DFT results

| formula | case | method | remark | ICOHP_avg,before of retained Ge–Ge back bonds for surface Ge that ends up bonded to 1 added H [eV] | back-bond strength as mean ICOHP after modification, intact Ge–Ge bonds of surface Ge bonded to 1 added H [eV] |
|---|---|---|---|---|---|
| Ge(110), each top Ge atom capped by one H, after adsorption of 2.9 HCl nm⁻² | 1.36 nm² cell | r2SCAN+rVV10 | a rebuilt layer, which a real surface needn't reach; from a provisional projection | -5.29 | -5.36 |